crystal & symmetry & system & functional & remark & result \\
\hline
monoclinic zirconium oxide & P2_1/c & chlorine-lanthanum pair (ClO–LaZr), charge -1, spin 1/2, on the O site with 3 Zr at a mean 2.09 Å, about C1 symmetry, nucleus: O with 4 Zr at 2.13 to 2.23 Å, 2.13 Å from the atom with the most spin & PBEsol on HSE06 geometries & - & ¹⁷O isotropic hyperfine coupling constant 1.00 MHz; anisotropic ¹⁷O hyperfine coupling constant b (A∥ = a + 2b) -2.75 MHz; nuclear quadrupole coupling constant of ¹⁷O -0.98 MHz; spin-up minus spin-down electron count in the atom's Voronoi cell 0.037 electrons \\
clean (01-12) surface of Cr2O3 & - & reaction Cr* + CH3COOH(g) → Cr(CH3COO)* + H* (on O) at a top Cr atom (originally bonded to 5 O), 1.32 nm^2 surface supercell & rev-vdW-DF2//r²SCAN+rVV10 & not checked against measurements & reaction energy of the ligand uptake step -2.26 eV \\
amorphous 4:1:1 indium-gallium-zinc oxide & - & O atom (bonded to 3 In and 1 Zn; 3.38 Å from the defect) at interstitial H (charge -1; as H on metal; nearest metals Ga at 1.6 Å, In at 2.0 Å, In at 3.1 Å, In at 3.3 Å and In at 3.4 Å) & HSE06 on r²SCAN geometries & such values missed their lab check; a learned potential made the glass; usually not the lowest form at this charge; includes a lasting rearrangement of the glass & ¹⁷O quadrupolar coupling constant C_Q -2.55 MHz \\
breaking of the Si-O bond in a cluster model of SiO2, Si(OH)2F-OSi(OH)3, on reaction with HF in the aqueous phase & - & plus 2 explicit H2O, etchant conc. 1 M, proceeding associatively & LC-ωPBE-D3(BJ)/SMD//B3LYP-D4 & this method missed its lab check; the change with temperature is unreliable & log10 of the Eyring rate constant per bond (s⁻¹) at 80 °C and 1 M etchant 4.3 \\